Computed values

LDA on r2SCAN+rVV10 geometries run on substitutional La on the Al site at the 180° domain wall lying in the (11-20) plane of wurtzite AlN, the armchair inversion boundary, charge 0, one defect per 107 Å² of wall, wall moving held flat (remark: not checked against measurements) finished: barrier for the wall to step through the defect (easier direction) = 1.757 eV, barrier for the wall to step through the defect (harder direction) = 1.757 eV, highest overall climb for the wall to pass the defect (easier direction) = 2.121 eV, highest overall climb for the wall to pass the defect (harder direction) = 2.122 eV, barrier for the same area of wall without the defect = 1.946 eV
HSE06 on r2SCAN+rVV10 geometries run on Ga-site vacancy defect within a 180° ferroelectric domain wall lying in the (10-10) plane of wurtzite GaN, the zigzag inversion boundary IDB*, charge -3, one defect per 99 Å² of wall, wall moving held flat (remark: not checked against measurements; uncorrected for its images' field, which can attract the wall) finished: barrier for the wall to step through the defect (easier direction) = 2.053 eV, barrier for the wall to step through the defect (harder direction) = 3.022 eV, highest overall climb for the wall to pass the defect (easier direction) = 4.107 eV, highest overall climb for the wall to pass the defect (harder direction) = 4.181 eV
HSE06 on r2SCAN+rVV10 geometries run on substitutional Ca on the Al site at the 180° domain wall lying in the (10-10) plane of wurtzite AlN, the zigzag inversion boundary IDB*, charge -1, one defect per 93 Å² of wall, wall moving held flat (remark: not checked against measurements; uncorrected for its images' field, which can attract the wall) finished: barrier for the wall to step through the defect (easier direction) = 3.182 eV, barrier for the wall to step through the defect (harder direction) = 3.493 eV, highest overall climb for the wall to pass the defect (easier direction) = 3.379 eV, highest overall climb for the wall to pass the defect (harder direction) = 3.493 eV
LDA on r2SCAN+rVV10 geometries run on oxygen vacancy point defect sitting on the 180° wall between ferroelectric domains, wall plane (100), in the tetragonal phase of BaTiO3, with a and b clamped to SrTiO3, charge +2, defect at (0.5, 0, 0.5) of the non-polar parent's cell, one defect per 65 Å² of wall, wall moving held flat (remark: not checked against measurements; uncorrected for its images' field, which can attract the wall; may not be converged with the cell's length) finished: barrier for the wall to step through the defect (easier direction) = 0.351 eV, barrier for the wall to step through the defect (harder direction) = 0.351 eV, highest overall climb for the wall to pass the defect (easier direction) = 0.355 eV, highest overall climb for the wall to pass the defect (harder direction) = 0.356 eV
LDA on r2SCAN+rVV10 geometries run on a vacancy of O at the 180° domain wall on (010) in polar orthorhombic (Pca21) HfO2, with the tetragonal pattern kept and the polar layers in register, charge +1, defect at (0.25, 0.75, 0.25) of the non-polar parent's cell, 3-fold O site, one defect per 53 Å² of wall, wall moving with oxygen staying in its cation tetrahedron (remark: not checked against measurements; a lower form on the path isn't counted; uncorrected for its images' field, which can attract the wall) finished: barrier for the wall to step through the defect (easier direction) = 0.007 eV, barrier for the wall to step through the defect (harder direction) = 0.008 eV, highest overall climb for the wall to pass the defect (easier direction) = 0.277 eV, highest overall climb for the wall to pass the defect (harder direction) = 0.277 eV
r2SCAN+rVV10 run on substitutional In on the Al site at the 180° domain wall lying in the (10-10) plane of wurtzite AlN, the zigzag inversion boundary IDB*, charge 0, one defect per 185 Å² of wall, wall moving held flat (remark: not checked against measurements) finished: barrier for the wall to step through the defect (easier direction) = 6.143 eV, barrier for the wall to step through the defect (harder direction) = 6.230 eV, highest overall climb for the wall to pass the defect (easier direction) = 6.308 eV, highest overall climb for the wall to pass the defect (harder direction) = 6.318 eV, barrier for the same area of wall without the defect = 6.034 eV
HSE06 on r2SCAN+rVV10 geometries run on substitutional Lu on the Ga site at the 180° domain wall lying in the (10-10) plane of wurtzite GaN, the zigzag inversion boundary IDB*, charge 0, one defect per 99 Å² of wall, wall moving held flat (remark: not checked against measurements) finished: barrier for the wall to step through the defect (easier direction) = 3.366 eV, barrier for the wall to step through the defect (harder direction) = 3.517 eV, highest overall climb for the wall to pass the defect (easier direction) = 3.521 eV, highest overall climb for the wall to pass the defect (harder direction) = 3.540 eV, barrier for the same area of wall without the defect = 3.425 eV
r2SCAN+rVV10 run on a proton bound to O at the 180° domain wall on (010) in polar orthorhombic (Pca21) Hf0.5Zr0.5O2, with the tetragonal pattern reversed and the polar layers in register, which is locally Pbca, cations ordered in planes that alternate along c, charge +1, defect at (0.25, 0.75, 0.25) of the non-polar parent's cell, 3-fold O site, one defect per 53 Å² of wall, wall moving with oxygen crossing the cation plane (remark: not checked against measurements; uncorrected for its images' field, which can attract the wall) finished: barrier for the wall to step through the defect (easier direction) = 0.709 eV, barrier for the wall to step through the defect (harder direction) = 0.757 eV, highest overall climb for the wall to pass the defect (easier direction) = 0.830 eV, highest overall climb for the wall to pass the defect (harder direction) = 0.847 eV
PBEsol on r2SCAN+rVV10 geometries run on La_Hf at the 180° domain wall on (010) in polar orthorhombic Hf0.5Zr0.5O2 (space group Pca2_1), with the tetragonal pattern kept and the polar layers in register, cations ordered in planes that alternate along c, at -2% biaxial strain across the polar axis, charge -1, defect at (0, 0, 0) of the non-polar parent's cell, one defect per 53 Å² of wall, wall moving with oxygen staying in its cation tetrahedron (remark: not checked against measurements; the periodic cell distorts the wall's potential step; a lower state, in which the wall leaves or distant rows reverse, isn't counted; corrected for a drift in the clean cell's energy; uncorrected for its images' field, which can attract the wall) finished: barrier for the wall to step through the defect (easier direction) = 0.209 eV, barrier for the wall to step through the defect (harder direction) = 0.250 eV
LDA on r2SCAN+rVV10 geometries run on Sc_Hf at the 180° domain wall on (100) in polar orthorhombic Hf0.5Zr0.5O2 (space group Pca2_1), with the tetragonal pattern reversed and the polar layers in register, cations ordered in planes that alternate along c, charge -1, defect at (0, 0, 0) of the non-polar parent's cell, one defect per 51 Å² of wall, wall moving with oxygen crossing the cation plane (remark: not checked against measurements; uncorrected for its images' field, which can attract the wall) finished: barrier for the wall to step through the defect (easier direction) = 0.036 eV, barrier for the wall to step through the defect (harder direction) = 0.183 eV, highest overall climb for the wall to pass the defect (easier direction) = 0.207 eV, highest overall climb for the wall to pass the defect (harder direction) = 0.238 eV
r2SCAN+rVV10 run on substitutional Al on the Hf site with a paired O vacancy at the 180° domain boundary on the (010) plane in polar Pca2₁ HfO2, with the tetragonal pattern reversed and the polar layers in register, which is locally Pbca, charge +1, defect at (0, 0, 0) and (-0.25, -0.25, -0.25) of the non-polar parent's cell, 3-fold O site, one defect per 53 Å² of wall, wall moving with oxygen crossing the cation plane (remark: not checked against measurements; the defect partly reverses its neighbours; the defect changes its form as the wall passes; a layer can be half reversed, so the wall's places are only nominal; uncorrected for its images' field, which can attract the wall) finished: barrier for the wall to step through the defect (easier direction) = 0.826 eV, barrier for the wall to step through the defect (harder direction) = 0.890 eV, highest overall climb for the wall to pass the defect (easier direction) = 1.125 eV, highest overall climb for the wall to pass the defect (harder direction) = 1.361 eV
HSE06 on r2SCAN+rVV10 geometries run on Ti_Zr at the 180° domain wall on (010) in polar orthorhombic ZrO2 (space group Pca2_1), with the tetragonal pattern reversed and the polar layers in register, which is locally Pbca, charge 0, defect at (0, 0, 0) of the non-polar parent's cell, one defect per 54 Å² of wall, wall moving with oxygen crossing the cation plane (remark: not checked against measurements) finished: barrier for the wall to step through the defect (easier direction) = 0.668 eV, barrier for the wall to step through the defect (harder direction) = 0.697 eV, highest overall climb for the wall to pass the defect (easier direction) = 0.834 eV, highest overall climb for the wall to pass the defect (harder direction) = 0.835 eV, barrier for the same area of wall without the defect = 0.768 eV
LDA on r2SCAN+rVV10 geometries run on proton bound to O at the 180° domain wall on (11-20) in R3c LiNbO3, the Y wall, charge +1, defect at (0.625, 0.875, 0.25) of the non-polar parent's rhombohedral cell, one defect per 82 Å² of wall (remark: not checked against measurements; uncorrected for its images' field, which can attract the wall) finished: barrier for the wall to step through the defect (easier direction) = 0.164 eV, barrier for the wall to step through the defect (harder direction) = 0.191 eV, highest overall climb for the wall to pass the defect (easier direction) = 0.506 eV, highest overall climb for the wall to pass the defect (harder direction) = 0.534 eV
LDA on r2SCAN+rVV10 geometries run on O-site vacancy defect within a 180° ferroelectric domain wall lying in the (10-10) plane of wurtzite ZnO, the zigzag inversion boundary IDB*, charge 0, one defect per 101 Å² of wall, wall moving held flat (remark: not checked against measurements) finished: barrier for the wall to step through the defect (easier direction) = 1.508 eV, barrier for the wall to step through the defect (harder direction) = 1.547 eV, highest overall climb for the wall to pass the defect (easier direction) = 1.692 eV, highest overall climb for the wall to pass the defect (harder direction) = 1.693 eV, barrier for the same area of wall without the defect = 1.590 eV
r2SCAN+rVV10 run on vacancy of oxygen at the 180-degree domain wall on (100) in polar orthorhombic (Pca21) Hf0.5Zr0.5O2, with the tetragonal pattern reversed and the polar layers in register, cations ordered in planes that alternate along c, charge 0, defect at (0.25, 0.25, 0.25) of the non-polar parent's cell, 4-fold O site, one defect per 51 Å² of wall, wall moving with oxygen crossing the cation plane (remark: not checked against measurements) finished: barrier for the wall to step through the defect (easier direction) = 0.051 eV, barrier for the wall to step through the defect (harder direction) = 0.205 eV, highest overall climb for the wall to pass the defect (easier direction) = 0.222 eV, highest overall climb for the wall to pass the defect (harder direction) = 0.235 eV, barrier for the same area of wall without the defect = 0.112 eV
PBEsol on r2SCAN+rVV10 geometries run on substitutional Yb on the Ga site at the 180° domain wall lying in the (10-10) plane of wurtzite GaN, the zigzag inversion boundary IDB*, charge 0, one defect per 99 Å² of wall, wall moving held flat (remark: not checked against measurements) finished: barrier for the wall to step through the defect (easier direction) = 3.203 eV, barrier for the wall to step through the defect (harder direction) = 3.365 eV, highest overall climb for the wall to pass the defect (easier direction) = 3.411 eV, highest overall climb for the wall to pass the defect (harder direction) = 3.429 eV, barrier for the same area of wall without the defect = 3.305 eV
r2SCAN on r2SCAN+rVV10 geometries run on substitutional B on the Al site at the 180° domain wall lying in the (21-30) plane of wurtzite AlN, an IDB* with a kink every 2½ cells, whose step moves those kinks, at +2% biaxial strain across the polar axis, charge 0, one defect per 82 Å² of wall (remark: not checked against measurements) finished: barrier for the wall to step through the defect (easier direction) = 0.620 eV, barrier for the wall to step through the defect (harder direction) = 0.624 eV, highest overall climb for the wall to pass the defect (easier direction) = 0.995 eV, highest overall climb for the wall to pass the defect (harder direction) = 0.996 eV, barrier for the same area of wall without the defect = 0.843 eV
LDA on r2SCAN+rVV10 geometries run on N_O at the 180° domain wall on (010) in polar orthorhombic HfO2 (space group Pca2_1), with the tetragonal pattern kept and the polar layers in register, charge -1, defect at (0.25, 0.75, 0.25) of the non-polar parent's cell, 3-fold O site, one defect per 106 Å² of wall, wall moving with oxygen staying in its cation tetrahedron (remark: not checked against measurements; uncorrected for its images' field, which can attract the wall) finished: barrier for the wall to step through the defect (easier direction) = 0.102 eV, barrier for the wall to step through the defect (harder direction) = 0.104 eV, highest overall climb for the wall to pass the defect (easier direction) = 0.525 eV, highest overall climb for the wall to pass the defect (harder direction) = 0.528 eV
HSE06 on r2SCAN+rVV10 geometries run on C in place of N at the 180° domain wall on (10-10) in wurtzite AlN, the zigzag inversion boundary IDB*, at +4% biaxial strain across the polar axis, charge -1, one defect per 94 Å² of wall, wall moving held flat (remark: not checked against measurements; uncorrected for its images' field, which can attract the wall) finished: barrier for the wall to step through the defect (easier direction) = 1.860 eV, barrier for the wall to step through the defect (harder direction) = 1.874 eV, highest overall climb for the wall to pass the defect (easier direction) = 2.029 eV, highest overall climb for the wall to pass the defect (harder direction) = 2.053 eV
LDA on r2SCAN+rVV10 geometries run on Gd_Hf at the 180° domain wall on (010) in polar orthorhombic HfO2 (space group Pca2_1), with the tetragonal pattern kept and the polar layers in register, charge -1, defect at (0, 0, 0) of the non-polar parent's cell, one defect per 53 Å² of wall, wall moving with oxygen staying in its cation tetrahedron (remark: not checked against measurements; no true barrier, as the top lies below an end in this method; uncorrected for its images' field, which can attract the wall) finished: barrier for the wall to step through the defect (easier direction) = -0.007 eV, barrier for the wall to step through the defect (harder direction) = 0.273 eV
HSE06 on r2SCAN+rVV10 geometries run on substitutional Sc on the Al site at the 180° domain wall lying in the (10-10) plane of wurtzite AlN, the zigzag inversion boundary IDB*, charge 0, one defect per 185 Å² of wall, wall moving held flat (remark: not checked against measurements) finished: barrier for the wall to step through the defect (easier direction) = 5.831 eV, barrier for the wall to step through the defect (harder direction) = 5.959 eV, highest overall climb for the wall to pass the defect (easier direction) = 6.037 eV, highest overall climb for the wall to pass the defect (harder direction) = 6.037 eV, barrier for the same area of wall without the defect = 5.947 eV
r2SCAN+rVV10 run on vacancy of O at the 180° domain wall on (11-20) in R3c LiNbO3, the Y wall, charge +2, defect at (0.625, 0.875, 0.25) of the non-polar parent's rhombohedral cell, one defect per 82 Å² of wall (remark: not checked against measurements; uncorrected for its images' field, which can attract the wall) finished: barrier for the wall to step through the defect (easier direction) = 0.155 eV, barrier for the wall to step through the defect (harder direction) = 0.309 eV, highest overall climb for the wall to pass the defect (easier direction) = 0.416 eV, highest overall climb for the wall to pass the defect (harder direction) = 0.436 eV
LDA on r2SCAN+rVV10 geometries run on F_O at the 180° domain wall on (100) in polar orthorhombic Hf0.5Zr0.5O2 (space group Pca2_1), with the tetragonal pattern reversed and the polar layers in register, cations ordered in planes that alternate along c, charge +1, defect at (0.25, 0.75, 0.25) of the non-polar parent's cell, 3-fold O site, one defect per 51 Å² of wall, wall moving with oxygen crossing the cation plane (remark: not checked against measurements; uncorrected for its images' field, which can attract the wall) finished: barrier for the wall to step through the defect (easier direction) = 0.010 eV, barrier for the wall to step through the defect (harder direction) = 0.297 eV, highest overall climb for the wall to pass the defect (easier direction) = 0.411 eV, highest overall climb for the wall to pass the defect (harder direction) = 0.427 eV
PBEsol on r2SCAN+rVV10 geometries run on Y_Hf at the 180° domain wall on (010) in polar orthorhombic HfO2 (space group Pca2_1), with the tetragonal pattern reversed and the polar layers in register, which is locally Pbca, at +1% biaxial strain across the polar axis, charge -1, defect at (0, 0, 0) of the non-polar parent's cell, one defect per 53 Å² of wall, wall moving with oxygen crossing the cation plane (remark: not checked against measurements; uncorrected for its images' field, which can attract the wall) finished: barrier for the wall to step through the defect (easier direction) = 0.912 eV, barrier for the wall to step through the defect (harder direction) = 0.938 eV, highest overall climb for the wall to pass the defect (easier direction) = 0.912 eV, highest overall climb for the wall to pass the defect (harder direction) = 0.938 eV